Simulation summary

1. cubic MgNi₃Sc₄ (space group Im3̄m): PET-OMAD-S (machine-learned potential) incompressibility 93 GPa
2. In3Ga2B2As7 (space group R3m): Hartree-Fock volume 23.4 Å^3/atom
3. trigonal Mg₂Zn₄S₃Te₃ (space group P3m1): PBEsol+D3 average electron effective mass 0.14 m0
4. tetragonal BaSrCa₂P₂O (space group I4mm), -1% [001] uniaxial strain: MACE-MPA-0 (machine-learned potential) (remark: without LO-TO splitting) highest optical phonon frequency at Γ 373 cm⁻¹